DFT results

crystal	space group	system	theory	remark	result	measured
Mg2Ti4CN	P-3m1	P substituting for C, 1 in 4	r2SCAN+rVV10	-	ΔE$_{sub}$ 0.82 eV	-
Al$_4$PAsSb$_2$	P3m1	-	EV93	-	electron effective mass 0.25 m_e	-
Y$_2$Pt$_3$PdGa$_4$	C222	Ge at the Ga position (Ge$_{\mathrm{Ga}}$) (site 2 of 3), 1-in-12 replacement	LDA	-	density of states N(E) averaged over approximately E$_F$ ± 0.4 eV 0.526 states/eV per atom	-
Ca$_3$Lu$_4$O$_9$	R3	neutral Lu vacancy (V$_{\mathrm{Lu}}$) (site 4 of 4), cell size N$_{atoms}$ = 32	HSE06	-	computed largest spacing between adjacent energy levels near the Fermi level 4.292 eV; computed occupied-unoccupied gap 0.190 eV; cell spin magnetic moment 3 μB; largest atomic spin magnetic moment 0.517 μB	-
Ga$_3$Al$_3$P$_5$As	P2	neutral antisite Ga on the Al sublattice (Ga$_{\mathrm{Al}}$) (next to 4 P), relative to the pure elements, supercell of 24 atoms	PET-OMAD-S (machine-learned potential)	-	E$_f$ 0.33 eV	-
Zr5C4N	C2/m	neutral Zr vacancy (site 3 of 3), 30-atom cell	HSE06	-	density of states N(E) averaged over approximately E$_F$ ± 0.4 eV 0.210 states/eV per atom	-
Y$_2$CI$_2$	P$\bar{3}$m1	neutral C vacancy (V$_{\mathrm{C}}$), cell size N$_{atoms}$ = 45	MGGAC	doubtful	cell spin magnetic moment 0.489 μB; largest atomic spin magnetic moment 0.023 μB	-
α-cristobalite GeO2	P41212	Ti substituting for Ge, 1 in 8	PBEsol	-	ΔE$_{sub}$ -3.92 eV	-
Al$_2$AsN	Cm	-	SG4	-	atomic volume 15.3 A^3/atom	-
Cd3S2Te	Imm2	(100) surface, 4.3 Å film	PBEsol+D3(BJ)	-	computed E$_{gap}$ 2.29 eV	-
ZrPdAg	P4/nmm	Sc at the Zr position (Sc$_{\mathrm{Zr}}$), 1-in-8 replacement	PBEsol	-	density of states N(E) averaged over approximately E$_F$ ± 0.4 eV 0.668 states/eV per atom	-
Ta5Mo4	P-3m1	-	SG4	-	density of states N(E) averaged over approximately E$_F$ ± 0.4 eV 0.819 states/eV per atom	-
PtSnTe(100) surface	Pca2$_1$	6.5-Å-thick slab	r2SCAN+SOC	doubtful: it includes the strain energy of another functional's geometry	surface energy per unit area 0.74 J/m²	-
Ca4Pt3	R-3m	(10-11) surface, 4.1 Å film	HSE06	-	computed E$_{gap}$ 0.00 eV	-
MgZn3Se2Te2	Cmm2	-	B1WC	-	computed E$_{gap}$ 2.00 eV	-
CaTaN2	R-3m	(11-20) surface, 9.4 Å film	PBEsol	-	surface energy per unit area 2.05 J/m²	-
BeCdSe2	Pna21	-	HISS	-	computed E$_{gap}$ 3.26 eV	-
Pb$_2$SeTe	I4$_1$/amd	-	PBEsol	-	ΔH$_f$ -0.44 eV atom⁻¹	-
Ga$_6$PAs$_3$Sb$_2$	C2	Si at the Ga position (Si$_{\mathrm{Ga}}$) (next to 2 As, 1 P and 1 Sb), 1-in-24 replacement	r2SCAN	-	computed largest spacing between adjacent energy levels near the Fermi level 0.528 eV; computed occupied-unoccupied gap 0.000 eV	-
Mg$_7$ZnO$_8$	Pmmm	N at the O position (N$_{\mathrm{O}}$) (site 1 of 4), 1-in-16 replacement	r2SCAN0	-	cell spin magnetic moment 1 μB	-
FeCo$_3$Pd$_3$(100) surface	Imm2	4.0-Å-thick slab	HSE06	-	total magnetic moment per atom 1.49 μB per atom	-
CaZnGa$_3$	I4mm	-	HSE06	doubtful: it includes the strain energy of another functional's geometry	ΔH$_f$ -0.38 eV atom⁻¹	-
GdS$_2$(001) surface	P2$_1$/c	11.6-Å-thick slab	PBEsol	-	valence band maximum below the vacuum level 5.06 eV	-
NaNiO$_2$(010) surface	Pmmn	6.8-Å-thick slab	r2SCAN+rVV10	-	conduction band minimum below the vacuum level 3.85 eV	-
CuHgF$_5$	C2/m	Cd at the Cu position (Cd$_{\mathrm{Cu}}$), 1-in-4 replacement	HSE06	doubtful: it includes the strain energy of another functional's geometry	ΔE$_{sub}$ 0.01 eV	-
Ca2IrPt3Al4	C222	Si substituting for Al (site 1 of 3), 1 in 12	SOGGA11	-	density of states N(E) averaged over approximately E$_F$ ± 0.4 eV 0.409 states/eV per atom	-
AgCu$_7$	P2/m	Cd at the Cu position (Cd$_{\mathrm{Cu}}$) (site 5 of 5), 1-in-28 replacement	HSE06	-	density of states N(E) averaged over approximately E$_F$ ± 0.4 eV 0.225 states/eV per atom	-
BaIn4Ga3	P4/mmm	neutral Ga vacancy (8-fold site), 32-atom cell	r2SCAN	-	density of states N(E) averaged over approximately E$_F$ ± 0.4 eV 0.306 states/eV per atom	-
Li$_2$TaNbO$_6$	R3	-	PBEsol	-	unit cell dimension a 5.136 angstrom; cell length c 13.79 angstrom	-
RbCrSnSe$_4$	Pm	Bi at the Sn position (Bi$_{\mathrm{Sn}}$), 1-in-4 replacement	LDA	-	cell spin magnetic moment 11 μB; largest atomic spin magnetic moment 3.035 μB	-
Mg2La3In4	C2/m	(010) surface, 9.9 Å film	r2SCAN	-	density of states N(E) averaged over approximately E$_F$ ± 0.2 eV 0.685 states/eV per atom	-
As2S5	C2/c	Sn substituting for As, 1 in 8	HSE06+D3(BJ)	doubtful	computed largest spacing between adjacent energy levels near the Fermi level 1.196 eV	undoped As2S5 (amorphous): optical gap = 2.2 eV (optical absorption edge)